DFT results

Q: What does r²SCAN give for the (101) face of Sr2YRh4Sn3 (space group P-4m2, #115) (top layer a half layer of Sr, then Sr and RhSn)?
A: The work function φ is 2.5 eV.